1. α-quartz SiO2(0001), geminal silanol density 9.7 nm⁻², band of the antisymmetric deformation of CH3 bonded to Si (6 modes per cell) at the reacting site after the step O-H* + SiMe3(NMe2) → O-SiMe3* + HNMe2, 1.4 nm² cell: PBEsol (remark: not checked against measurements; the product may have lower forms; rough, from few k-points) in-plane IR intensity per cell (x + y) 4.3 km/mol